{"formula": "gadolinium mercury phosphide (GdHg8P15)", "sg": "P1", "xc": "r2SCAN+rVV10", "volume per atom [Å^3/atom]": 22.4}